First-principles data

## diamond-cubic Ge, S-Al pair (SGe–AlGe), lowest-energy configuration for each charge state
r²SCAN results
lowest principal value of the elastic dipole (positive if it expands the crystal) (charge 0): -1.8 eV
middle principal value of the elastic dipole (positive if it expands the crystal) (charge 0): 4.5 eV
highest principal value of the elastic dipole (positive if it expands the crystal) (charge 0): 4.5 eV

## low quartz (SiO2), Li-Mg pair (Li(i)–Mg(Si)), lowest-energy configuration for each charge state
HSE results
remark: not checked against measurements
lowest principal value of the elastic dipole (positive if it expands the crystal) (charge -1, Fermi level at the valence band top): 1.8 eV
middle principal value of the elastic dipole (positive if it expands the crystal) (charge -1, Fermi level at the valence band top): 1.8 eV
highest principal value of the elastic dipole (positive if it expands the crystal) (charge -1, Fermi level at the valence band top): 10.8 eV

## GaN(10-10) clean surface, reaction H2O → OH* + H* (dissociative adsorption), lateral cell area of 0.99 nm²
r2SCAN+rVV10 results
length of the new H-N bond in the product: 1.03 Å
length of the new O-Ga bond in the product: 1.84 Å

## unsupported 6-cation-layer (001) slab cleaved from ferroelectric o-Hf0.5Zr0.5O2 (Pca21), polar along c, alternating Hf/Zr cation planes, 26 Å² surface cell with 1 HF added per face, faces named after the polarization direction as cut
r2SCAN+rVV10 results
remark: not checked against measurements; the film left that phase as it relaxed, and what it became depends on the search
mean bond length of F bound to 2 cations (at the polarization's negative face): 2.12 Å
mean Bader charge of F bound to 2 cations (at the polarization's negative face): -0.76 e
mean bond length of O bound to 3 cations (at the polarization's negative face): 2.10 Å
mean Bader charge of O bound to 3 cations (at the polarization's negative face): -1.32 e

## NiCl2(10-14), ligand transfer Cl* + CH3COOH → CH3COO* + HCl, which hands CH3COO to a top Ni atom (originally bonded to 5 Cl), 1.44 nm² cell
transition-state theory on ωB97M-V//r2SCAN+rVV10 results
remark: r2SCAN+rVV10 missed its lab check on barriers; the products lie above the transition state
log10 of the rate of crossing the barrier in s⁻¹ (from the gas at 1 Torr, per free site, 150 °C): 0.0
log10 of the rate of crossing the barrier in s⁻¹ (from the gas at 1 Torr, per free site, 250 °C): 0.1
log10 of the rate of crossing the barrier in s⁻¹ (from the gas at 1 Torr, per free site, 350 °C): 0.3
log10 of the rate constant of crossing the barrier in s⁻¹ (from the adsorbed state, 150 °C): 0.9
log10 of the rate constant of crossing the barrier in s⁻¹ (from the adsorbed state, 250 °C): 3.2
log10 of the rate constant of crossing the barrier in s⁻¹ (from the adsorbed state, 350 °C): 4.8

## the reaction Si2H6* → SiH3SiH2* + H* on Si-terminated CoSi2(111) precovered with 2.7 (Cp) per nm², 1.49 nm² cell
harmonic transition-state theory on RPBE//rev-vdW-DF2 results
remark: the layer rearranges into a higher form than its reference, and a lower one may exist; the barrier may be far too high, as the path may not begin at the reactant's lowest pose; the search may have missed a lower arrangement of the layer; DFT didn't follow the whole path
log10 of the backward rate constant in s⁻¹ (300 °C, per site at unit coverages): 4.2

## oxygen vacancy near the Al2SiO5/GaN(0001) interface, interface 2 between GaN (N face, (000-1)) and amorphous Al2SiO5, 4.8 Å into the Al2SiO5, 3 Al nearest neighbours, E_F at VBM (GaN), with respect to O2 molecules
HISS results
remark: one site in one model; includes a wider rearrangement of the stack; not converged with the cell's size; a lower structure may be missing; not checked against measurements
formation energy (charge +2): -2.22 eV

## perovskite compound KTaO3, (111) film at 0% biaxial strain, space group Pm-3m, pseudocubic axes a ≤ b ≤ c, single domain at 0 K and fixed strain
DFT-LDA results
remark: the same calculation in r2SCAN+rVV10 missed its lab check; the soft mode is very sensitive to the pseudopotentials
permittivity between fields of ±1 MV/cm (normal to the film): 134
polarization induced by 1 MV/cm (normal to the film): 11.73 μC/cm²
energy density stored at 1 MV/cm (normal to the film): 5.38 J/cm³

## interstitial O near the interface of SiO2 with the polar 4H-SiC faces, (0001) and (000-1), d = 7.2 Å into 4H-SiC, interface 1, 4H-SiC (0001) (Si face)/SiO2, q = +2: bonded to 1 C + 2 Si, q = -2: bonded to 4 Si
HSE results
remark: one site in one model; one charge is only metastable; its depth differs with its charge; this method missed its lab check
transition level above valence band of 4H-SiC (+2/+1): -0.18 eV
transition level below conduction band of 4H-SiC (+2/+1): 3.32 eV
transition level above valence band of amorphous SiO2 (+2/+1): 1.88 eV
transition level below conduction band of amorphous SiO2 (+2/+1): 5.59 eV

## reactant complex of the gas-phase ligand exchange MoO2(acac)2 + Zn(C2H5)2 → MoO2(C2H5)(acac) + Zn(C2H5)(acac), singlet; acac: acetylacetonate
ωB97X-D3(BJ) results
entropy at 298 K and 1 bar relative to the separated reactants: -203.0 J/(mol K)
total Hirshfeld charge on the first reactant's atoms: 0.19 e

## TaAl3 [I4/mmm, tetragonal], D022 structure, shear on the (110) plane in the [1-10] direction, remaining stresses relaxed to zero
r²SCAN results
volume change (at 1.4% shear strain): 0.0 %
volume change (at 3.5% shear strain): 0.0 %
volume change (at 7% shear strain): 0.1 %
volume change (at 10.5% shear strain): 0.3 %
volume change (at 14% shear strain): 0.5 %

## oxygen vacancy near the a-La2O3/a-SiO2 interface, 1.5 Å deep in the a-La2O3 layer measured from interface 2, bonded to 4 La
r²SCAN results
remark: one site in one model; a lower electronic state wasn't relaxed; a nearby site is lower; a lower state of another sort isn't counted; not converged with the cell's size; a lower structure may be missing; the same calculation in HSE06 missed its lab check
effective correlation energy U (charge +1): -0.03 eV

## monoclinic ZrO2 [P21/c, monoclinic], Ta-Cl pair (TaZr–ClO), charge -1, spin 1/2, on the O site with 3 Zr at a mean 2.09 Å, about C1 symmetry, nucleus: O with 3 Zr at 2.04 to 2.15 Å, 3.44 Å from the atom with the most spin
r2SCAN on HSE06 geometries results
remark: this charge is never the stable one; in a test radical the isotropic part was over 25% off the all-electron value
isotropic ¹⁷O hyperfine coupling a: -5.55 MHz
axial ¹⁷O hyperfine coupling b (A∥ = a + 2b): -2.04 MHz

## Au [Fm-3m, cubic], N at a vacancy trap site, exposed to NH3 and H2 at 1 bar each, equilibrium vacancy population, compound formation suppressed
RPBE on rescaled r2SCAN geometries results
remark: not checked against measurements
log10 of the solubility in N atoms per host atom (100 °C): -61.6
log10 of the solubility in N atoms per host atom (400 °C): -33.0
log10 of the solubility in N atoms per host atom (800 °C): -19.6

## amorphous Si2N2O with NH2, OH and NH surface densities of 1.7, 3.4 and 3.4 nm⁻², respectively, etch step (*N)(*O)2SiF + HCl(g) → (*O)2SiClF···*NH (HCl adding across the Si-N back bond), at the Si that starts bonded to F at 1.59, O at 1.62, O at 1.62 and N at 1.70 Å, 1.18 nm² cell
RPBE//r2SCAN+rVV10 results
remark: not checked against measurements; one patch of a glass that a learned potential made; one site of one small amorphous model; the surface is metastable, as it has a lower form
reaction energy (from the separated reactants to the product, at the best site found): 0.24 eV

## Ti [P63/mmc, hexagonal], P at a vacancy trap site, P at a site neighboring 12 Ti
r²SCAN results
remark: not checked against measurements
binding energy of interstitial P to the vacancy (positive if they attract, without zero-point energy): 2.98 eV
binding energy of interstitial P to the vacancy (positive if they attract, with zero-point energy): 3.01 eV

## 2H-MoS2 [P63/mmc, hexagonal], N-Cl pair (NS–ClS), 2H polytype, at the measured lattice, charge 0, C3v symmetry, atom: the defect's N, with 3 Mo as neighbours
r²SCAN results
single-atom (Einstein) wavenumber (stiffest axis, with all other atoms held): 573 cm-1
single-atom (Einstein) wavenumber (middle axis, with all other atoms held): 568 cm-1
single-atom (Einstein) wavenumber (softest axis, with all other atoms held): 535 cm-1

## clean alpha-Al2O3 (1-102), ordered monolayer of the carboxylic acid C11H5F17O2 (R-COOH → RCOO* + H*, R = 1H,1H,2H,2H-perfluorodecyl, H* on a surface anion), 2.74 molecules/nm², 2 per cell
r2SCAN+rVV10 on rev-vdW-DF2 geometries results
remark: this kind of calculation missed its lab check; such changes were mostly too negative
change in work function on coating (the step in the vacuum level, with no band bending): -0.32 eV

## GaAs (110) surface, otherwise clean, reaction H* + H* → H2(g) (recombinative desorption) at two top atoms that face each other across a trough (Ga-H and As-H), lateral cell area of 1.35 nm²
transition-state theory on RPBE//r2SCAN+rVV10 results
remark: r2SCAN+rVV10 missed its lab check on barriers
log10 of the rate constant of crossing the barrier in s⁻¹ (400 °C): 9.3
log10 of the rate constant of crossing the barrier in s⁻¹ (550 °C): 10.0
log10 of the rate constant of crossing the barrier in s⁻¹ (700 °C): 10.4

## SiH3_ad on the NiSi(111) facet terminated by both Ni and Si and already bearing Cl adatoms at an areal density of 6.9 nm⁻², lateral cell area: 1.16 nm²
rev-vdW-DF2 results
shortest bond from adsorbate Si to surface Si: 2.33 Å
shortest bond from adsorbate Si to surface Ni: 2.41 Å
shortest bond from adsorbate H to surface Ni: 1.63 Å
longest Si-H bond length within the adsorbate: 1.60 Å

## Mo-terminated A15 Mo3Si(001) / 7 F atoms per nm² / Mo2Si-terminated A15 Mo3Si(001) junction, bottom-up layer sequence, 0° between close-packed rows
r²SCAN results
remark: an idealized interface; a lower structure may exist
net Bader charge per area of the F: -5.3 e/nm²

## diffusion of the pair of substitutional S and a vacancy on Al sites along the (112)[1-10] symmetric tilt grain boundary in θ-CuAl2
r²SCAN results
remark: not checked against measurements; the defect's lowest form includes an antisite, and might come apart
segregation energy from the same defect in bulk CuAl2 (negative if bound): -0.98 eV

## wurtzite ZnO [P63mc, hexagonal], vacancy-Ag pair (VZn–AgZn), total magnetic moment 1 μB for q = 0 and 0 μB for q = -1
HSE results
mass-weighted displacement ΔQ between the charge states (0/-1): 2.41 amu^½ Å
largest displacement of an atom between the charge states (0/-1): 0.14 Å

## Ni substituting for one Ti atom 4.5 Å beneath the Si-terminated (021) surface of C49-TiSi2, a < c < b, off-site Ni after relaxation
r2SCAN+rVV10 on rescaled rev-vdW-DF2 geometries results
remark: the same calculation in rev-vdW-DF2 missed its lab check on pure metals; the real surface would probably be partly covered by its own adatoms
substitution energy (Ni taken from ferromagnetic solid Ni, Ti returned to solid Ti): 2.71 eV

## amorphous In-Ga-Zn oxide (In:Ga:Zn = 4:1:1), In atom (bonded to 5 O at 2.06 to 2.52 Å), defect-free, quenched sample 6
r2SCAN with semicore states results
remark: such values missed their lab check, which had only other elements; a learned potential made the glass
quadrupole coupling C_Q of ¹¹⁵In: -225 MHz

## zincblende GaP [F-43m, cubic], H-vacancy pair (H(i)–V(Ga)), charge 0, spin 1, about C3v symmetry, nucleus: P with 1 H at 1.41 Å and 3 Ga at 2.36 Å, 3.94 Å from the atom with the most spin
HSE results
remark: the isotropic part lacks core polarization
principal ³¹P hyperfine value (smallest in size): -11.5 MHz
principal ³¹P hyperfine value (middle in size): -11.5 MHz
principal ³¹P hyperfine value (largest in size): -14.5 MHz

## Ir [Fm-3m, cubic], (111) cleavage with Si replacing Ir atoms at the fracture plane, silicon sheet concentration 3.91/nm², equivalent to 1 in every 4 primitive planar cells, neutral supercell, split at an interlayer distance of 2.22 Å
r²SCAN results
traction (at a rigid opening of 0.25 Å): 34.5 GPa
traction (at a rigid opening of 0.45 Å): 39.3 GPa
traction (at a rigid opening of 0.65 Å): 35.7 GPa
traction (at a rigid opening of 0.9 Å): 27.9 GPa
traction (at a rigid opening of 1.4 Å): 14.3 GPa
traction (at a rigid opening of 2.2 Å): 4.11 GPa

## bare θ-TaN(0001), Ta termination, ordered monolayer of the amine C6H7N (R-NH2 → RNH2*, R = phenyl), 3.84 molecules/nm², 2 per cell
BEEF-vdW on rev-vdW-DF2 geometries results
remark: not checked against measurements; the uncoated surface has a lower, rebuilt form; a ring has leant over, and binds through its carbons
reaction energy per molecule (from the uncoated surface and the gas, negative if favourable): -1.50 eV

## amorphous multicomponent oxide with In, Ga and Zn cations in a mole ratio of 1:2:1, O atom (bonded to 1 In, 2 Ga and 1 Zn; to 1 In and 2 Ga without the defect; 2.90 Å from the defect) at interstitial H (charge -1; as a hydroxyl; nearest metals Zn at 2.3 Å, Zn at 2.4 Å, Zn at 2.6 Å, Ga at 2.8 Å and Ga at 3.5 Å)
HSE06 on r2SCAN geometries results
remark: such values missed their lab check; a learned potential made the glass; metals trap two of the electrons, and in HSE06 such forms are almost never as stable as charge +1; includes a lasting rearrangement of the glass
quadrupole coupling C_Q of ¹⁷O: -3.07 MHz

## 4H-SiC [P63mc], P on C's site next to Sc on Si's site, 4H polytype, charge 0, on the C site with 4 Si at 1.89 Å and the Si site with 4 C at 1.88 to 1.89 Å, atom: P with 3 Si at 2.14 Å and 1 Sc at 2.43 Å, part of the defect
HSE06 ΔSCF on r2SCAN geometries results
remark: such values missed their lab check, which had only other elements
core-level P 2p binding-energy shift (relative to P on Si's site at charge +1): -4.07 eV

## amorphous oxide of Ga and Zn in the atomic ratio 2:1, O atom (bonded to 2 Ga and 1 Zn; 3.07 Å from the defect) at interstitial H (charge -1; as a hydroxyl; nearest metals Ga at 2.3 Å, Zn at 2.4 Å, Ga at 2.5 Å, Ga at 2.5 Å and Zn at 2.7 Å)
r²SCAN results
remark: such values missed their lab check; a learned potential made the glass; metals trap two of the electrons; includes a lasting rearrangement of the glass
quadrupole coupling C_Q of ¹⁷O: 5.55 MHz
field-gradient asymmetry η: 0.20

## clean Cu2O(111) surface, C atom (in C11H19O2; bonded to 4 C; one of 2 alike) of reacted 2,2,6,6-tetramethyl-3,5-heptanedione (enol) (split into C11H19O2 (on Cu) and H (on O)), adsorbate coverage of 0.81 per nm²
PBEsol ΔSCF on r2SCAN+rVV10 geometries results
remark: its lab check passed, but had no case like this; another termination may be more stable; the surface is metastable, as it has a lower form; includes a rearrangement of the slab; other products may be lower
core-level C 1s binding energy (from the vacuum level of the adsorbate-free surface, calibrated to one measured line): 290.67 eV